DFT results

| Compound | Space group | Case | Functional | Remark | Result |
|---|---|---|---|---|---|
| triclinic C4H4Cl2 | P-1 | 6 GPa | vdW-DF-cx | doubtful | hole effective mass mh* harmonically averaged over directions 1.815 mₑ |
| Y4Ag4Se3STe4 | Pm | - | hybrid DFT (HSE06) | - | cell volume per atom 26.9 Å^3/atom |
| Sn2GePb | I-42d | +1.5% uniaxial strain along [001] | TM | - | DOS within ~0.2 eV of EF 0.104 states/eV per atom |
| Hf2TiSiO8 | Cmm2 | -3% biaxial strain in the (001) plane | SevenNet-0 (machine-learned potential) | - | cell volume per atom 10.6 Å^3/atom |
| tetragonal lanthanum gold nitride La3AuN3 | P4/mmm | under uniaxial strain of +1.5% in the [100] direction | HSE03+SOC | - | DOS within ~0.2 eV of EF 0.233 states/eV per atom; energy difference ΔE with respect to the unstrained lattice 2.069 meV/atom; σ (uniaxial, tension positive) 2.434 GPa |
| ZrScCu | P4/nmm | on the lattice of ZrTiCu | WC | - | calculated E_gap 0.00 eV |
| hexagonal Sc3P2Bi | P63/mmc | under uniaxial strain of -3% in the [0001] direction | DFT-PBEsol | - | energy difference ΔE with respect to the unstrained lattice 5.897 meV/atom; σ (uniaxial, tension positive) -3.005 GPa |
| rhombohedral intermetallic Co4Ga3Sn | R-3m | - | DFT-PBEsol | without LO-TO splitting | highest Γ-point phonon frequency 236 cm^-1 |
| tetragonal Cs5AuO2Te | P4/mmm | uniaxial [001] strain of +1.5%, laterally clamped | ωB97X | - | absorption edge at α = 10 μm⁻¹ 7.339 eV; reflectance at 589 nm 5.828 %; refractive index at a wavelength of 589 nm 1.637; extinction coefficient at 589 nm 0.000; refractive index at a wavelength of 193 nm 1.899; extinction coefficient at 193 nm 0.002 |
| Ba3W2O9 | R-3m | - | hybrid DFT (HSE06) | - | calculated Eg^dir 4.175 eV |
| WCl6 | R-3 | +6.75% shear strain between [1-100] and [11-20] | rev-vdW-DF2 | doubtful | average electron effective mass 1.18 mₑ |
| tetragonal Co2OS | I-42d | - | DFT (r2SCAN) | not the ground state; doubtful | DOS within ~0.2 eV of EF 1.033 states/eV per atom |
| tetragonal intermetallic Y2PdMn3Al4 | P-4m2 | - | DFT-PBEsol | - | magnetic moment 0.86 μB/atom |
| K6GaBAs4 | C2 | - | DFT (r2SCAN) | - | formation energy per atom -0.52 eV atom⁻¹ |
| trigonal WMoAs2Br2 | P3m1 | - | PET-MAD-S 1.6+D3(BJ) (machine-learned potential) | - | lowest zone-centre optic mode frequency (negative when imaginary) 18.13 cm^-1 |
| HfZrIr2Co2In2 | P-4m2 | - | PBEsol+SOC | - | magnetic moment 0.25 μB/atom |
| Mg2HfTiIr2Zn2 | P-4m2 | - | DFT-PBEsol | - | K0 146 GPa |
| KSnAs | P63mc | +2% biaxial strain in the (10-10) plane | WC | - | average electron effective mass 0.10 mₑ |
| monoclinic bismuth telluride BiTe2 | C2/m | - | r²SCAN+rVV10 | - | DOS within ~0.2 eV of EF 0.112 states/eV per atom |
| monoclinic copper indium aluminum oxide Cu2InAlO4 | P2/m | 1.5 GPa | DFT (LDA) | - | hole effective mass mh* harmonically averaged over directions 1.081 mₑ |
| YAgSi | P-62m | on the lattice of LuAgSi | SCAN | - | DOS within ~0.2 eV of EF 0.140 states/eV per atom |
| trigonal Sn3Pb3Se5Te | P3m1 | - | DFT (LDA) | doubtful: it includes the strain energy of another functional's geometry | formation energy per atom -0.42 eV atom⁻¹ |
| MgNa2SnSe4 | I-4 | - | DFT (r2SCAN) | - | density ρ 3.561 g/cm3; mean nearest-neighbour distance 2.633 Å; cell parameter a 6.802 Å; lattice parameter c 10.18 Å; ⟨d⟩ from the Na site to its 4 NNs 2.914 Å |
| B2 TiPd | - | 2.5 GPa | DFT-PBEsol | - | DOS within ~0.2 eV of EF 1.521 states/eV per atom; average electron speed at the Fermi level 3.634 10⁵ m/s |